Q: What does ωB97M-V/SMD//B3LYP-D4 give for HF cleavage of the Si-O bond of Si(C₂H₅)(CH₃)₂-OSiH₃, a cluster model of a silylated oxide or low-k film, in water (explicit solvation by 3 extra waters, 1 molar etchant, direct channel, not via an adduct) (remark: this method missed its lab check)?
A: The reactant complex (RC) electronic energy relative to infinitely separated reactants is -26.8 kJ mol⁻¹, the electronic energy of the transition state with respect to the isolated reactants, Si-F bond forming while Si-O breaks with transfer of 4 H is 45.2 kJ mol⁻¹ and the electronic energy change from the isolated reactants to the product complex is -37.1 kJ mol⁻¹.

Q: What does r²SCAN give for a •N≡Ga3 dangling bond with an added F, near the interface of Al₂O₃ on GaN(0001) (1.2 Å from the Al₂O₃/N-face GaN(0001̄) interface (interface 2), on the GaN side) (remark: one site in one model; shallow levels aren't counted; a lower structure may be missing; the passivant doesn't stay bonded at the defect; the defect moves or rebonds away from this site; its depth differs with its charge)?
A: The stable charge state q at EF = EV (GaN) is 0.00 e and the stable charge state for the Fermi level at the GaN conduction band minimum is -2 e.

Q: What does PBEsol on r²SCAN geometries give for Mg diffusion by exchange with a vacancy in hexagonal V₂AlC [#194] (substitutional on the Al site, paired with V_Al) (remark: the same calculation in r2SCAN missed its lab check)?
A: The Q at fixed vacancy concentration is 0.89 eV.

Task: estimate the HSE06 + a hydrogenic model with r²SCAN's band mass result for Br replacing Te (BrTe) in rhombohedral Bi₃SbTe₆ [#166] (chemically ordered alloy, 3a site, 6 Bi neighbors, mean bond length 3.26 Å) (remark: spin-orbit coupling matters here, and is left out; this method missed its lab check).
Answer: (0/1+) donor level above the valence band 0.72 eV and (0/1+) donor level below the conduction band 0.00 eV

Task: estimate the r²SCAN result for a Zn atom (bonded to 4 O at 1.89 to 2.05 Å) in amorphous 2:1:3 indium-gallium-zinc oxide (sample 5, generated by quenching, no defect introduced) (remark: such values missed their lab check; a learned potential made the glass).
Answer: ⁶⁷Zn quadrupole coupling constant (C_Q) 21.0 MHz and EFG tensor asymmetry 0.28

Task: estimate the ωB97X-D3(BJ) result for WH₂Br₃ + SiH₄ → WH₃Br₂ + SiH₃Br (gas-phase ligand exchange).
Answer: length of the new tungsten–hydrogen bond in the first reaction product 1.68 Å, MBO of the newly formed W–H bond in product 1 0.96, charge on W in the first product from Hirshfeld population analysis 0.35 e, new Si–Br bond length in the second product 2.21 Å, Si-Br Mayer BO (bond formed, product 2) 1.13 and Si Hirshfeld charge (product 2) 0.31 e

Q: What does ωB97M-V/SMD//B3LYP-D4 give for the oxidation of the In–Sb bond in the InSb cluster model In(OH)₂(H₂O)-SbH₂ by Br₂ in aqueous solution (multistep oxidation in 1 M etchant with 3 extra explicit solvent waters) (remark: this method missed its lab check; the metal has fewer neighbors than in many solids, so may react far more easily than its film; the metal may hold too few waters; ωB97M-V's barriers on metals are below measured ones)?
A: The Gibbs free energy of activation ΔG‡ at 25 °C for the greatest climb from the reactants or any previously reached minimum is 28.5 kJ mol⁻¹ and the common logarithm of the transition-state theory (TST) rate per bond per second in 1 molar etchant at 25 °C is 7.8.

Q: What does optB86b-vdW on r²SCAN geometries give for Ge diffusion by exchange with a vacancy in hexagonal TaN [#189] (substitutional on the Ta site, paired with V_Ta) (remark: the same calculation in r2SCAN missed its lab check; may not be converged with the cell's size; a structure wasn't relaxed in its final electronic state)?
A: The Q at fixed vacancy concentration is 4.40 eV.

Q: What does rev-vdW-DF2 give for the band of the Si-O stretch of OH bonded to Hf and Si (one mode per cell) at the reacting site before the step O-HfBr3* + NH3 → O-HfBr2(NH2)* + HBr (earlier: HfBr4 binds at O-H and loses Br as HBr) on α-cristobalite SiO2(101) with 4.9 single silanols per nm² (1.6 nm² cell)?
A: The avg. bond length (stretching bonds) is 1.689 Å.

Task: estimate the PBEsol on r²SCAN geometries result for amorphous SiOₓ (x = 1.5) containing one interstitial Y atom (charge state q = +1, electron chemical potential at midgap, average over the cells' most stable sites) (remark: not checked against measurements; the glass is a bond-switching model; the glass settled further in some cells).
Answer: solution energy with respect to elemental bulk Y -0.07 eV and solution energy relative to an isolated Y atom -4.68 eV

Task: estimate the harmonic transition-state theory on RPBE//rev-vdW-DF2 result for the reaction Zr(CH3CH(CH2)CH3)Br3* → Zr(CH3C(CH2)CH3)Br3* + H* on Al-terminated D023-ZrAl3(110) (remark: the barrier may be too low, as DFT didn't follow the whole path).
Answer: log10 kf(200 °C) in s⁻¹ 8.3, log10 kf(300 °C) in s⁻¹ 9.1, log10 kf(400 °C) in s⁻¹ 9.7 and log₁₀(k_−1/s⁻¹), reverse step, per site with θ = 1 for each reacting adsorbate, T = 300 °C 9.9

Task: estimate the r²SCAN result for an O atom (bonded to 4 In at 2.10 to 2.35 Å) in amorphous In-Zn oxide (In:Zn = 5:1) (defect-free, quenched sample 6) (remark: such values missed their lab check; a learned potential made the glass).
Answer: ¹⁷O QCC (C_Q) 1.54 MHz and EFG tensor asymmetry 0.72

Q: What does DD-r²SCAN give for Pb replacing Ga (PbGa) in monoclinic Ga₂O₃ (6-fold O-coordinated Ga site, mean distance 2.00 Å, total magnetic moment 1 μB for q = 0 and 0 μB for q = -1) (remark: one charge is never the lowest (negative U); the host also self-traps holes; such barriers missed their lab check, and real ones can be far lower)?
A: The hole capture barrier Eb (classical, CCD, initial charge state q = -1) is 2.36 eV and the Eb (Marcus), hole capture, q = -1 is 1.81 eV.

Q: What does RPBE on r²SCAN geometries give for vanadium diffusion by exchange with a vacancy in hexagonal TiB₂ [#191] (substitutional on the Ti site, paired with V_Ti) (remark: the same calculation in r2SCAN missed its lab check; may not be converged with the cell's size)?
A: The Q at fixed vacancy concentration is 5.64 eV.

Task: estimate the result of a mean-field microkinetic model on optB88-vdW//rev-vdW-DF2 (worse than guessing on published processes) for MoBr₄/SiH₄ thermal ALD of MoSi₂ on Mo/Si-terminated tetragonal MoSi₂(110) (doses: 10 Pa for 2 s then 100 Pa for 10 s, with 5 s purges) (remark: this model missed its lab check; growth from the precursor alone may be false; a dose's limit may be the assumed depth at some temperatures; near this end, the outcome rests on a by-product's vapour pressure, which is very unsure; near this end, the cycles swing, perhaps falsely, and their mean is taken).
Answer: T_low of the atomic layer deposition window, scanned from 50 to 400 °C 375 °C

Q: What does rev-vdW-DF2 give for the formation of 2 NH₂* from N₂H₄* on Ir(211) with acac preadsorbed at an areal density of 1.6 nm⁻² (1.82 nm² cell, acac: acetylacetonate) (remark: this method missed its lab check on clean surfaces' barriers; the layer rearranges into a higher form than its reference, and a lower one may exist; the layer has a lower arrangement that the search missed; the search may have missed a lower arrangement of the layer)?
A: The activation energy from the adsorbed reactant is 0.32 eV.

Task: estimate the DD-RSH-CAM result for Zn replacing Nb (ZnNb) in B-Nb₂O₅ [#15] (remark: a further charge may be stable).
Answer: most positive thermodynamically stable charge state 3 e and q_min (lowest stable charge state) -3 e

Task: estimate the LC-ωPBE-D3(BJ)/SMD//B3LYP-D4 result for the aqueous cleavage of the Si-C bond of SiF₃-CH₂F (a cluster model of a low-k film, as made or after a plasma) by F⁻ (explicit solvation by 3 further H2O, 1 mol dm⁻³ etchant, by an associative mechanism) (remark: this method missed its lab check).
Answer: Gibbs free energy of activation ΔG‡ at 25 °C for the greatest climb from the reactants or any previously reached minimum 120.0 kJ mol⁻¹ and common logarithm of the transition-state theory (TST) rate per bond per second in 1 molar etchant at 25 °C -8.2

Task: estimate the RPBE result for a Zr–vacancy defect pair (ZrNi–VNi) in cubic Ni [#225] (ground-state configuration along the migration path) (remark: this method missed its lab check).
Answer: lowest eigenvalue of the elastic dipole tensor (positive for lattice expansion) 1.0 eV, middle principal value of the elastic dipole tensor Pij (positive = expands the crystal) 7.2 eV and maximum eigenvalue of the elastic dipole tensor Pij (positive = expansive) 8.2 eV

Q: What does LDA give for the antipolar Pbca phase of Hf₀.₅Zr₀.₅O₂ with uncompensated oxygen vacancies at 3.12% of the oxygen sites (film constrained in plane to the (111) net of the polar phase, biaxially strained by +2%, own lowest-energy orientation, alloy modeled by one Hf₁₆Zr₁₆O₆₂ SQS) (remark: not checked against measurements)?
A: The relative energy with respect to the ferroelectric Pca2_1 film is -11.2 meV per formula unit.

Task: estimate the r²SCAN result for an In atom (bonded to 6 O; 3.78 Å from the defect) at an O vacancy with one H 3.2 Å away (charge -1; as H on metal; the missing O was bonded to 4 In; the metals nearest to the vacant site are In at 1.8 Å, In at 1.8 Å, In at 2.4 Å, In at 3.8 Å and In at 3.8 Å) in a-InGaO (In:Ga = 3:1) (remark: not checked against measurements; a learned potential made the glass; metals trap two of the electrons, and in HSE06 such forms are almost never as stable as charge +1; without the cell's charged background, about 0.2 eV higher per unit of positive charge; with the core hole its sign may differ).
Answer: initial-state In 1s core-level binding energy shift relative to the In average in the defect-free film -0.20 eV and initial-state contribution to the In 1s binding energy shift, referenced to the same atom with no defect present -0.06 eV

Task: estimate the LAK on r²SCAN geometries result for an O atom (bonded to 1 In and 2 Zn; 3.92 Å from the defect) at interstitial H (charge +1; as a hydroxyl; nearest metals Zn at 2.5 Å, In at 2.5 Å, In at 2.8 Å, In at 2.9 Å and Ga at 2.9 Å) in amorphous In-Ga-Zn oxide (In:Ga:Zn = 3:1:2) (remark: such values missed their lab check; a learned potential made the glass).
Answer: ¹⁷O QCC (C_Q) 4.30 MHz

Task: estimate the r²SCAN result for an O atom (bonded to 2 Ga and 1 Zn; 2.94 Å from the defect) at an O vacancy holding one H (charge -1; as H on metal; the missing O was bonded to 1 Ga and 3 Zn; nearest metals Zn at 1.7 Å, Zn at 1.9 Å, Ga at 2.2 Å, Zn at 2.6 Å and Ga at 3.2 Å) in amorphous Ga-Zn oxide (Ga:Zn = 1:1) (remark: not checked against measurements; a learned potential made the glass; metals trap two of the electrons; without the cell's charged background, about 0.2 eV higher per unit of positive charge; with the core hole its sign may differ).
Answer: initial-state O 1s core-level binding energy shift relative to the O average in the defect-free film -0.47 eV and initial-state contribution to the O 1s binding energy shift, referenced to the same atom with no defect present -0.15 eV

Q: What does G0W0@ωB97X-D3(BJ)//ωB97X-D3(BJ) give for gaseous LaCl3(thf) (name: trichloro(tetrahydrofuran)lanthanum) (remark: not checked against measurements)?
A: The ionisation energy of occupied level 13, counted from the highest, degenerate levels grouped is 18.2 eV, the ionisation energy of occupied level 14, counted from the highest, degenerate levels grouped is 18.5 eV, the ionisation energy of occupied level 15, counted from the highest, degenerate levels grouped is 21.1 eV, the ionisation energy of occupied level 16, counted from the highest, degenerate levels grouped is 21.2 eV, the ionisation energy of occupied level 17, counted from the highest, degenerate levels grouped is 22.7 eV and the ionisation energy of occupied level 18, counted from the highest, degenerate levels grouped is 23.3 eV.

Q: What does PBEsol on HSE06 geometries give for a Cd–Cd defect pair (CdGa–CdGa) in wurtzite GaN [#186] (q = -1, S = 1/2, approximate Cs symmetry)?
A: The total cadmium spin population is 0.07 electrons, the total gallium spin population is 0.01 electrons and the total nitrogen spin population is 0.92 electrons.

Q: What does PBEsol ΔSCF on r²SCAN+rVV10 geometries give for a surface Hf atom (bonded to 6 O, and to F of the adsorbate; 1.1 Å below the adsorbate-free surface's top heavy atom) beside intact adsorbed XeF2 on hydroxylated monoclinic HfO2(001), with 7.6 bridging OH per nm² (coverage 0.95 per nm²) (remark: its lab check passed, but had no case like this; its calibration, in a metal, may not carry over; at best metastable, as a reacted form is lower; less sure for a transition metal in a compound)?
A: The Hf 4f7/2 core-level binding energy (CLBE, from the surface's pre-adsorption vacuum level, aligned to one measured peak) is 21.06 eV.

Q: What does LAK on r²SCAN geometries give for an O atom (bonded to 3 Ga; 3.32 Å from the defect) at an O vacancy (charge 0; the missing O was bonded to 1 In and 3 Ga; nearest metals Ga at 1.6 Å, Ga at 1.7 Å, Ga at 2.3 Å, In at 2.7 Å and Ga at 3.2 Å) in amorphous In-Ga oxide (In:Ga = 1:2) (remark: such values missed their lab check; a learned potential made the glass)?
A: The ¹⁷O QCC (C_Q) is 6.00 MHz.

Task: estimate the r²SCAN on r²SCAN+rVV10 geometries result for an N atom (in C6H18N3Sn; bonded to 2 C and Sn, and to Ge of the surface; one of 2 alike) of the adsorbed product of the step Sn(NMe2)4 → Sn(NMe2)3* + NMe2* on bare Ge(100), with buckled dimers (p(2×2)) (coverage 0.78 per nm²) (remark: the product may have lower forms).
Answer: ground-state partial charge on N from Bader analysis -1.25 e, Bader charge on N in the core-hole state, including the charge of the hole -1.21 e, Bader electrons gained by the adsorbate upon core-hole creation (overestimates the charge transfer) 0.38 and range of initial-state N 1s core-level shifts among like atoms (max − min) 0.05 eV

Task: estimate the ωB97M-V/C-PCM//B3LYP-D4 result for Si–H bond cleavage by H2O in the SiH(GeH₃)(OH)–H cluster model of SiGe in aqueous solution (model with 3 extra explicit waters, reacting associatively in pure water) (remark: this method missed its lab check; the change with temperature is unreliable).
Answer: decadic logarithm of the Eyring–Polanyi rate per bond in s⁻¹ at 80 °C in neat water -4.5 and decadic logarithm of the Eyring–Polanyi rate per bond in s⁻¹ at 160 °C in neat water -2.9

Q: What does r²SCAN on HSE06 geometries give for As on Ga's site next to O on As's site in zinc-blende GaAs [F-43m] (charge 0, spin 1/2, about C3v symmetry, nucleus: O with 3 Ga at 1.98 Å, part of the defect, 3.11 Å from the atom with the most spin) (remark: this charge is never the stable one; the cell is far too small for this state)?
A: The nuclear quadrupole coupling constant of ¹⁷O is 7.89 MHz and the integrated spin magnetization in the atom's Voronoi volume is 0.039 electrons.

Q: What does HSE06 on r²SCAN geometries give for an O atom (neighbours Ga at 1.83 Å (which has 4 O), Ga at 1.87 Å (4 O), Zn at 2.04 Å (5 O); 2.43 Å from the defect) at interstitial H (charge -1; as H on metal; nearest metals Ga at 1.5 Å, Zn at 2.2 Å, Ga at 2.7 Å, Ga at 3.0 Å and Ga at 3.3 Å) in a-GaZnO (Ga:Zn = 5:1) (remark: such values missed their lab check; a learned potential made the glass; usually not the lowest form at this charge; includes a lasting rearrangement of the glass; the sign means little, as η is near 1)?
A: The ¹⁷O QCC (C_Q) is 5.89 MHz and the EFG tensor asymmetry is 0.90.

Q: What does optB88-vdW//rev-vdW-DF2 give for the reaction Ru(CH2CHCHCH2)(PhEt)* → Ru(CH2CHCHCH)(PhEt)* + H* on Ru(0001) precovered with 5.0 O per nm² (1.59 nm² cell, PhEt: ethylbenzene) (remark: the same calculation in rev-vdW-DF2 missed its lab check on clean surfaces' barriers)?
A: The ETS relative to the gas-phase reactant is -1.82 eV and the change in transition-state energy from the clean surface, with both energies relative to the gas is 1.04 eV.